We ran DFT (LDA) on Zr5C2N3 (space group No. 139) and found that its average DOS within approximately ±0.4 eV of the Fermi level is 0.273 states/eV per atom.